Simulation summary

the study of doping limits (r2SCAN+rVV10, against HSE06's band edges) run on ScInI6 (scandium indium iodide) [Pnnm, no. 58] finished: p-type doping limit relative to the valence band maximum = 0.00 eV
DFT (r2SCAN) run on Cs2Zr27Bi18N18 [C2/m] finished: mass per unit volume = 7.63 g cm⁻³, formation energy ΔEcp relative to the most competing phases = 67 meV atom⁻¹, cohesive energy per atom = 5.53 eV/atom, DOS at the Fermi level = 0.35 per eV per atom
DFT (r2SCAN) run on CaGeF6 [R-3, no. 148] finished: incompressibility = 12 GPa
DFT (r2SCAN) run on CaAl4O7 [Cmcm], (130) surface finished: ionization potential (IP) = 5.42 eV
r2SCANh run on NaLiSr8Si2S8 [C2, no. 5] finished: formation energy = -1.98 eV/atom
DFT (r2SCAN) run on intermetallic ScCuSn [F-43m, no. 216] finished: formation energy = -0.61 eV/atom
DFT (r2SCAN) run on CaCo2P2 (calcium cobalt phosphide) [I4/mmm, no. 139] finished: volume = 14.1 Å³ per atom
hybrid DFT (HSE06) run on KNaBiS2 (potassium sodium bismuth sulfide) [P-1, no. 2] finished: theoretical smallest direct band-gap energy Eg,dir = 1.93 eV